Calculated properties

| compound | symmetry | system | theory | cell volume per atom [A^3/atom] |
|---|---|---|---|---|
| GeSi3O8 | #150 | biaxially strained by +1% in the (0001) plane | MACE-MPA-0+D3(BJ) (machine-learned potential) | 16.5 |